First-principles data

HSE predicts that hexagonal Zr2TiN (space group P6_3/mmc) (remark: doubtful: it includes the strain energy of another functional's geometry) has an E_form of -0.90 eV/atom.
SevenNet-0 (machine-learned potential) gives tetragonal Sc2ZrPd (space group P4/mmm) (remark: doubtful: it relaxed to a cell whose proportions differ from the given one's by over 8%) an E_form of -0.48 eV/atom.
HSE06+D3(BJ) predicts that a 2D slab of rhombohedral ZrTeHI (space group R3m) (1 layer) (remark: doubtful: it includes the strain energy of another functional's geometry) has an E_form of -0.98 eV/atom.
HSE gives Ta4PtNi (space group P4/mcc) (remark: doubtful: it includes the strain energy of another functional's geometry) an E_form of -0.37 eV/atom.
HSE predicts that trigonal Sc6Sn2S (space group P-3m1) (remark: doubtful: it includes the strain energy of another functional's geometry) has an E_form of -0.80 eV/atom.
LDA gives hexagonal Zn2Mo3O8 (space group P6_3mc) (remark: doubtful: it includes the strain energy of another functional's geometry) an E_form of -2.18 eV/atom.
LDA predicts that InGa3Se4 (space group Cm) (remark: doubtful: it includes the strain energy of another functional's geometry) has an E_form of -0.53 eV/atom.
r²SCAN predicts that orthorhombic Ba2Co3O5 (space group Immm) (remark: doubtful: it includes the strain energy of another functional's geometry) has an E_form of -1.78 eV/atom.
SCAN predicts that SrCaSn (space group F-43m) (remark: doubtful: it includes the strain energy of another functional's geometry) has an E_form of -0.70 eV/atom.
HSE gives Zr5Ni3 (space group P-4m2) (remark: doubtful: it includes the strain energy of another functional's geometry) an E_form of -0.05 eV/atom.
PET-OMat-S (machine-learned potential) gives monoclinic Li2Mn3Te4 (space group Cm) an E_form of -0.37 eV/atom.
HSE predicts that rhombohedral lithium metaniobate (space group R3c) has an E_form of -2.72 eV/atom. Experimentally, LiNbO3 (R3c) has a formation enthalpy of -1338 kJ/mol, or -2.774 eV/atom.